With r²SCAN, we obtain for a (11-20) slab of V3CrAl2C2 (vanadium chromium aluminum carbide) [P3m1, No. 156] (4.3 Å slab) (remark: doubtful: it includes the strain energy of another functional's geometry) a surface formation energy of 2.8 J/m^2. Calculations on the neutral V_N defect (site 5 of 6) in GaAl5N6 (gallium aluminum nitride) [Amm2, No. 38] (48 atoms per supercell) with HSE yield a calculated largest gap near E_F of 2.376 eV, a calculated energy gap between occupied and unoccupied states of 1.276 eV, a cell spin magnetic moment of 1 Bohr magnetons and a largest atomic spin magnetic moment of 0.072 Bohr magnetons.